[DD-r²SCAN] monoclinic HfO2 [P21/c], N on O's site next to interstitial H, in its lowest form at each charge (remark: the pair may not be bound; not checked against measurements): P_min (q = -2, EF at VBM), lowest principal value of the elastic dipole tensor Pij (P > 0 for expansion) = 0.8 eV, intermediate principal value of the elastic dipole tensor (positive = expansive) for charge state -2, Fermi level at the VBM = 6.2 eV, largest eigenvalue of the defect force-dipole tensor at charge -2, with the Fermi level at the valence band edge (positive when the defect expands the lattice) = 16.2 eV
[HSE06 hybrid DFT] alpha-quartz SiO2 [P3_221], substitutional C impurity at the Si site (C_Si), lowest-energy structure taken separately for each charge (remark: the supercell may bias an open shell's anisotropy; not checked against measurements): P_min (q = +1, EF at VBM), lowest principal value of the elastic dipole tensor Pij (P > 0 for expansion) = -7.4 eV, intermediate principal value of the elastic dipole tensor (positive = expansive) for charge state +1, Fermi level at the VBM = -5.4 eV, largest eigenvalue of the defect force-dipole tensor at charge +1, with the Fermi level at the valence band edge (positive when the defect expands the lattice) = 3.1 eV
[DD-r²SCAN] beta-Ga2O3 [C2/m], O vacancy adjacent to a substitutional C impurity at the O site (V_O–C_O), lowest-energy structure taken separately for each charge (remark: not checked against measurements): lowest principal value of the force dipole tensor at defect charge q = 0 (positive when it dilates the crystal) = 10.8 eV, middle principal value of the elastic dipole tensor Pij at q = 0 (positive = expands the crystal) = 11.0 eV, largest principal value of the elastic dipole tensor in charge state 0 (positive for lattice expansion) = 13.9 eV
[HSE06 hybrid DFT] 4H-SiC, C-on-Si antisite defect (C_Si), lowest-energy structure taken separately for each charge (remark: not checked against measurements): lowest principal value of the force dipole tensor at defect charge q = 0 (positive when it dilates the crystal) = -14.7 eV, middle principal value of the elastic dipole tensor Pij at q = 0 (positive = expands the crystal) = -14.7 eV, largest principal value of the elastic dipole tensor in charge state 0 (positive for lattice expansion) = -14.4 eV
[HSE06 hybrid DFT] cubic In2O3, In vacancy adjacent to a substitutional Be impurity at the In site (V_In–Be_In), in the lowest-lying minimum on its diffusion path (remark: the pair may not be bound; a rival form or path lies close; not checked against measurements): P_min (q = -4, EF at VBM), lowest principal value of the elastic dipole tensor Pij (P > 0 for expansion) = 3.2 eV, intermediate principal value of the elastic dipole tensor (positive = expansive) for charge state -4, Fermi level at the VBM = 7.5 eV, largest eigenvalue of the defect force-dipole tensor at charge -4, with the Fermi level at the valence band edge (positive when the defect expands the lattice) = 11.3 eV
[HSE06 hybrid DFT] w-AlN, N vacancy adjacent to a substitutional O impurity at the N site (V_N–O_N), in the lowest-lying minimum on its diffusion path (remark: the pair may not be bound; a rival form or path lies close; not checked against measurements): P_min (q = +2, EF at VBM), lowest principal value of the elastic dipole tensor Pij (P > 0 for expansion) = -7.8 eV, intermediate principal value of the elastic dipole tensor (positive = expansive) for charge state +2, Fermi level at the VBM = -7.5 eV, largest eigenvalue of the defect force-dipole tensor at charge +2, with the Fermi level at the valence band edge (positive when the defect expands the lattice) = 9.3 eV
[RPBE] MnP-type NiSi [Pnma], Sn on Ni's site next to a vacancy of Ni, in the lowest form on its migration path (remark: a rival form or path lies close; not checked against measurements): algebraically smallest eigenvalue of Pij, the elastic dipole tensor (positive if the crystal expands) = 7.0 eV, intermediate principal elastic dipole component (sign convention: positive = expansive) = 11.0 eV, largest eigenvalue of the defect force-dipole tensor (positive when the defect expands the lattice) = 13.0 eV
[r2SCAN meta-GGA] α-Al2O3 [R-3c], substitutional Hf impurity at the Al site (Hf_Al), lowest-energy structure taken separately for each charge (remark: not checked against measurements): P_min (q = -1, EF at VBM), lowest principal value of the elastic dipole tensor Pij (P > 0 for expansion) = 14.1 eV, intermediate principal value of the elastic dipole tensor (positive = expansive) for charge state -1, Fermi level at the VBM = 34.0 eV, largest eigenvalue of the defect force-dipole tensor at charge -1, with the Fermi level at the valence band edge (positive when the defect expands the lattice) = 34.0 eV
[HSE06 hybrid DFT] beta-Si3N4, O interstitial adjacent to a Si-on-N antisite defect (O_i–Si_N), lowest-energy structure taken separately for each charge (remark: not checked against measurements): P_min (q = -3, EF at VBM), lowest principal value of the elastic dipole tensor Pij (P > 0 for expansion) = -3.6 eV, intermediate principal value of the elastic dipole tensor (positive = expansive) for charge state -3, Fermi level at the VBM = 24.8 eV, largest eigenvalue of the defect force-dipole tensor at charge -3, with the Fermi level at the valence band edge (positive when the defect expands the lattice) = 28.7 eV
[HSEsol] CaF2 [Fm-3m], vacancy of Ca, in its lowest form at each charge (remark: the supercell may bias an open shell's anisotropy; not checked against measurements): P_min (q = -1, EF at VBM), lowest principal value of the elastic dipole tensor Pij (P > 0 for expansion) = 2.6 eV, intermediate principal value of the elastic dipole tensor (positive = expansive) for charge state -1, Fermi level at the VBM = 7.2 eV, largest eigenvalue of the defect force-dipole tensor at charge -1, with the Fermi level at the valence band edge (positive when the defect expands the lattice) = 7.6 eV
[GGA-PBEsol] HfZrO4 [Pc], Ar interstitial (Ar_i), ordered alloy, lowest-energy configuration along the migration path (remark: depends on the cell's size; a rival form or path lies close; not checked against measurements): lowest principal value of the force dipole tensor at defect charge q = 0 (positive when it dilates the crystal) = 16.2 eV, middle principal value of the elastic dipole tensor Pij at q = 0 (positive = expands the crystal) = 22.6 eV, largest principal value of the elastic dipole tensor in charge state 0 (positive for lattice expansion) = 32.0 eV
[r2SCAN meta-GGA] hcp Ru [P6_3/mmc], P at a substitutional site (P_Ru) (remark: the same calculation in PBEsol missed its lab check): algebraically smallest eigenvalue of Pij, the elastic dipole tensor (positive if the crystal expands) = -3.0 eV, intermediate principal elastic dipole component (sign convention: positive = expansive) = -3.0 eV, largest eigenvalue of the defect force-dipole tensor (positive when the defect expands the lattice) = -2.7 eV
[HSE06 hybrid DFT] tetragonal rutile SnO2, substitutional Hf impurity at the Sn site (Hf_Sn), lowest-energy structure taken separately for each charge (remark: not checked against measurements): lowest principal value of the force dipole tensor at defect charge q = 0 (positive when it dilates the crystal) = 1.8 eV, middle principal value of the elastic dipole tensor Pij at q = 0 (positive = expands the crystal) = 3.0 eV, largest principal value of the elastic dipole tensor in charge state 0 (positive for lattice expansion) = 3.1 eV
[r2SCAN meta-GGA] cubic Sc2O3 [Ia-3], substitutional Zr impurity at the Sc site (Zr_Sc), lowest-energy structure taken separately for each charge (remark: not checked against measurements): P_min (q = -1, EF at VBM), lowest principal value of the elastic dipole tensor Pij (P > 0 for expansion) = 4.7 eV, intermediate principal value of the elastic dipole tensor (positive = expansive) for charge state -1, Fermi level at the VBM = 7.4 eV, largest eigenvalue of the defect force-dipole tensor at charge -1, with the Fermi level at the valence band edge (positive when the defect expands the lattice) = 9.4 eV
[GGA-PBEsol] hcp Co [P63/mmc], Si on Co's site (remark: the same calculation in RPBE missed its lab check): algebraically smallest eigenvalue of Pij, the elastic dipole tensor (positive if the crystal expands) = -1.0 eV, intermediate principal elastic dipole component (sign convention: positive = expansive) = -1.0 eV, largest eigenvalue of the defect force-dipole tensor (positive when the defect expands the lattice) = -0.7 eV
[r2SCAN meta-GGA] InGaZnO4 [P2/m], H interstitial adjacent to a F interstitial (H_i–F_i), ordered cations, ground-state configuration in each charge state (remark: not checked against measurements): lowest principal value of the force dipole tensor at defect charge q = 0 (positive when it dilates the crystal) = 8.7 eV, middle principal value of the elastic dipole tensor Pij at q = 0 (positive = expands the crystal) = 16.9 eV, largest principal value of the elastic dipole tensor in charge state 0 (positive for lattice expansion) = 18.5 eV
[HSE06 hybrid DFT] cubic Y2O3 [Ia-3], Y vacancy adjacent to a substitutional F impurity at the O site (V_Y–F_O), lowest-energy structure taken separately for each charge (remark: not checked against measurements): P_min (q = -2, EF at VBM), lowest principal value of the elastic dipole tensor Pij (P > 0 for expansion) = 5.9 eV, intermediate principal value of the elastic dipole tensor (positive = expansive) for charge state -2, Fermi level at the VBM = 8.1 eV, largest eigenvalue of the defect force-dipole tensor at charge -2, with the Fermi level at the valence band edge (positive when the defect expands the lattice) = 16.7 eV
[HSE06 hybrid DFT] wurtzite GaN [P6_3mc], Ga-on-N antisite defect (Ga_N), lowest-energy structure taken separately for each charge (remark: not checked against measurements): P_min (q = +1, EF at VBM), lowest principal value of the elastic dipole tensor Pij (P > 0 for expansion) = 21.6 eV, intermediate principal value of the elastic dipole tensor (positive = expansive) for charge state +1, Fermi level at the VBM = 22.9 eV, largest eigenvalue of the defect force-dipole tensor at charge +1, with the Fermi level at the valence band edge (positive when the defect expands the lattice) = 22.9 eV
[DD-r²SCAN] rhombohedral LaAlO3 [R-3c], vacancy of La, in its lowest form at each charge (remark: rough, as the host's stress is far from linear; not checked against measurements): P_min (q = -3, EF at VBM), lowest principal value of the elastic dipole tensor Pij (P > 0 for expansion) = -1.8 eV, intermediate principal value of the elastic dipole tensor (positive = expansive) for charge state -3, Fermi level at the VBM = -1.8 eV, largest eigenvalue of the defect force-dipole tensor at charge -3, with the Fermi level at the valence band edge (positive when the defect expands the lattice) = 3.9 eV
[r2SCAN meta-GGA] hexagonal La2O3, substitutional N impurity at the O site (N_O), lowest-energy structure taken separately for each charge (remark: not checked against measurements): P_min (q = -1, EF at VBM), lowest principal value of the elastic dipole tensor Pij (P > 0 for expansion) = 0.3 eV, intermediate principal value of the elastic dipole tensor (positive = expansive) for charge state -1, Fermi level at the VBM = 4.7 eV, largest eigenvalue of the defect force-dipole tensor at charge -1, with the Fermi level at the valence band edge (positive when the defect expands the lattice) = 4.7 eV
[DD-r²SCAN] wurtzite ZnO [P6_3mc], substitutional Bi impurity at the Zn site (Bi_Zn), lowest-energy structure taken separately for each charge (remark: not checked against measurements): P_min (q = +1, EF at VBM), lowest principal value of the elastic dipole tensor Pij (P > 0 for expansion) = 13.4 eV, intermediate principal value of the elastic dipole tensor (positive = expansive) for charge state +1, Fermi level at the VBM = 14.8 eV, largest eigenvalue of the defect force-dipole tensor at charge +1, with the Fermi level at the valence band edge (positive when the defect expands the lattice) = 14.8 eV
[r2SCAN meta-GGA] cubic GaAs, As vacancy adjacent to a substitutional B impurity at the Ga site (V_As–B_Ga), lowest-energy structure taken separately for each charge: P_min (q = +1, EF at VBM), lowest principal value of the elastic dipole tensor Pij (P > 0 for expansion) = -19.7 eV, intermediate principal value of the elastic dipole tensor (positive = expansive) for charge state +1, Fermi level at the VBM = -10.3 eV, largest eigenvalue of the defect force-dipole tensor at charge +1, with the Fermi level at the valence band edge (positive when the defect expands the lattice) = -1.6 eV
[HSE06 hybrid DFT] c-Si, Al at a substitutional site adjacent to Al at a substitutional site (Al_Si–Al_Si), lowest-energy structure taken separately for each charge: lowest principal value of the force dipole tensor at defect charge q = 0 (positive when it dilates the crystal) = -0.9 eV, middle principal value of the elastic dipole tensor Pij at q = 0 (positive = expands the crystal) = 11.7 eV, largest principal value of the elastic dipole tensor in charge state 0 (positive for lattice expansion) = 11.7 eV
[DD-r²SCAN] hexagonal GeO2, H interstitial adjacent to an O vacancy (H_i–V_O), lowest-energy structure taken separately for each charge (remark: not checked against measurements): P_min (q = +1, EF at VBM), lowest principal value of the elastic dipole tensor Pij (P > 0 for expansion) = -7.1 eV, intermediate principal value of the elastic dipole tensor (positive = expansive) for charge state +1, Fermi level at the VBM = -2.1 eV, largest eigenvalue of the defect force-dipole tensor at charge +1, with the Fermi level at the valence band edge (positive when the defect expands the lattice) = 1.6 eV